Computed values

Compound & Symmetry & Method & Bulk modulus [GPa] \\
\hline
InGa3AsBi3 & Amm2 & MACE-MPA-0 (machine-learned potential) & 42 \\